{"compound": "Co(EtCp)2 adsorbed on α-cristobalite SiO2(101) with 4.9 single silanols per nm²", "system": "coverage 0.61 per nm², intact", "method": "HSE06-D3//r²SCAN+rVV10", "remark": "the same calculation in r2SCAN+rVV10 missed its lab check", "binding energy to the surface (negative if bound) [eV]": -0.95}
{"compound": "SiF4 adsorbate on non-crystalline HfO2 with an areal density of 6.7 OH groups per nm²", "system": "coverage 0.84 per nm², intact", "method": "HSE06-D3//r²SCAN+rVV10", "remark": "not checked against measurements; one small patch, and a learned potential made the glass", "binding energy to the surface (negative if bound) [eV]": -1.54}
{"compound": "SiMe3(NMe2) adsorbed on bare RuO2(110)", "system": "coverage 0.85 per nm², intact", "method": "r²SCAN+rVV10", "remark": "this method missed its lab check; the slab's magnetism is unchecked; the slab's magnetism is probably much exaggerated; at best metastable, as a reacted form is lower in r2SCAN+rVV10", "binding energy to the surface (negative if bound) [eV]": -1.83}
{"compound": "Co(2,4-pentanedionate)2 surface species on (0001)-oriented cobalt", "system": "acac: acetylacetonate", "method": "r²SCAN+rVV10//rev-vdW-DF2", "remark": "the same calculation in rev-vdW-DF2 missed its lab check; its magnetic state may differ from rev-vdW-DF2's; may be bound too weakly, as this method favours another spin", "ΔE_ads (negative for stable adsorption) [eV]": -2.63, "formation energy taking Co(s), CH4(g), H2O(g) and H2(g) as the reference states [eV]": 9.74}
{"compound": "CH3CH2I on CH3-precovered Ru(0001) (5.9 CH3/nm²)", "system": "1.02 nm² cell", "method": "RPBE//rev-vdW-DF2", "remark": "the same calculation in rev-vdW-DF2 missed its lab check on clean surfaces", "ΔE_ads (negative for stable adsorption) [eV]": 0.05, "ΔΔE_ads vs. clean surface (positive = weaker binding) [eV]": 0.49}
{"compound": "GeH4 adsorbate on β-phase Si3N4(0001) with 6.0 F and 6.0 NH per nm²", "system": "coverage 0.67 per nm², intact", "method": "ωB97M-V//r²SCAN+rVV10", "remark": "not checked against measurements", "binding energy to the surface (negative if bound) [eV]": -0.29}
{"compound": "Al(CH3)3 adsorbed on Mo(111)", "method": "optB88-vdW//rev-vdW-DF2", "remark": "the same calculation in rev-vdW-DF2 missed its lab check; some starts fell apart, so it may be short-lived", "ΔE_ads (negative for stable adsorption) [eV]": -2.94, "E_form (ref. Al(s), CH4(g), H2(g)) [eV]": -1.11}
{"compound": "C2H2 on an unpassivated Si(100) wafer surface, p(2×2) with buckled dimers", "system": "coverage 0.85 per nm², intact", "method": "ωB97M-V//r²SCAN+rVV10", "remark": "the same calculation in r2SCAN+rVV10 missed its lab check", "binding energy to the surface (negative if bound) [eV]": -3.03}
{"compound": "N2 adsorbed on the clean NiSi(010) surface, indexed in the Pnma setting with b shortest", "system": "coverage 0.89 per nm², intact", "method": "r²SCAN+rVV10", "remark": "not checked against measurements; the thin slab distorts; the surface is metastable, as it has a lower form", "binding energy to the surface (negative if bound) [eV]": -0.55}
{"compound": "SiH2(NMe2)2 adsorbed on bare RuAl(110)", "system": "coverage 1.00 per nm², intact", "method": "rev-vdW-DF2", "remark": "the same calculation in r2SCAN+rVV10 missed its lab check; at best metastable, as a reacted form is lower in r2SCAN+rVV10", "binding energy to the surface (negative if bound) [eV]": -1.72}
{"compound": "CH3NCH2 adsorbate on Rh(111)", "method": "optB88-vdW//rev-vdW-DF2", "remark": "the same calculation in rev-vdW-DF2 missed its lab check", "ΔE_ads (negative for stable adsorption) [eV]": -1.73, "energy of formation from CH4(g), NH3(g) and H2(g) [eV]": 1.32}
{"compound": "SiH2(NHtBu)2 adsorbed on hydroxylated monoclinic ZrO2(-111), with 4.5 bridging OH per nm²", "system": "coverage 0.75 per nm², intact", "method": "ωB97M-V//r²SCAN+rVV10", "remark": "not checked against measurements; a bond of the surface opens", "binding energy to the surface (negative if bound) [eV]": -1.99}
{"compound": "atomic O adsorbed on fluorinated bixbyite Y2O3(111), with 3.1 bridging F per nm²", "system": "coverage 0.52 per nm²", "method": "RPBE-D3//r²SCAN+rVV10", "remark": "not checked against measurements", "binding energy to the surface (negative if bound) [eV]": -2.75, "adsorption energy referenced to half a gas-phase O2 molecule [eV]": 0.14}
{"compound": "WF6/bixbyite-In2O3(111) (clean surface)", "system": "coverage 0.56 per nm², intact", "method": "rev-vdW-DF2//r²SCAN+rVV10", "remark": "not checked against measurements; at best metastable, as a reacted form is lower in r2SCAN+rVV10", "binding energy to the surface (negative if bound) [eV]": -1.34}
{"compound": "benzotriazole adsorbed on amorphous Si2N2O with 1.7 NH2, 3.4 OH and 3.4 NH per nm²", "system": "coverage 0.85 per nm², intact", "method": "r²SCAN+rVV10", "remark": "not checked against measurements; one small patch, and a learned potential made the glass; the surface is metastable, as it has a lower form", "binding energy to the surface (negative if bound) [eV]": -1.09}
{"compound": "Mo(C6H6)2/hydroxylated anatase TiO2(001), terminal OH density 4.7 nm⁻²", "system": "coverage 0.78 per nm², intact", "method": "RPBE-D3//r²SCAN+rVV10", "remark": "not checked against measurements; the gap nearly closes, so it's sensitive to the cell and method; the real surface's reconstruction is left out", "binding energy to the surface (negative if bound) [eV]": -1.33}
{"compound": "MoBr3 adsorbed on Si-terminated tetragonal MoSi2(112)", "method": "optB88-vdW//rev-vdW-DF2", "remark": "the same calculation in rev-vdW-DF2 missed its lab check", "ΔE_ads (negative for stable adsorption) [eV]": -4.98, "E_form (ref. Mo(s), HBr(g), H2(g)) [eV]": -4.41}